Compound & Space group & System & Theory & Remark & Result \\
\hline
3C-silicon carbide & - & substitutional Fe impurity at the Si site (FeSi), charge +1, 1 unpaired electron & HSE06 hybrid DFT & from a small supercell, whose images affect the defect strongly & separation between the iron atom and each of its 4 nearest carbon atoms 1.89 Å; stretching force constant between iron and each of its 4 nearest carbon atoms 8.4 eV/Å² \\
carbon & #227 & Fe in an interstitial position (Fe_{i}), neutral, 2 unpaired electrons & r2SCAN meta-GGA & - & distance between Fe and its 7th closest C neighbour 1.85 Å; bond-stretching force constant k between Fe and its 7th closest C atom 16.8 eV/Å²; distance between Fe and its 8th closest C neighbour 2.02 Å; bond-stretching force constant k between Fe and its 8th closest C atom 9.0 eV/Å²; interatomic distance r between Fe and its 9th–10th closest C atoms 2.04 Å; Fe–C stretching force constant for the 9th to 10th nearest C atoms 8.4 eV/Å² \\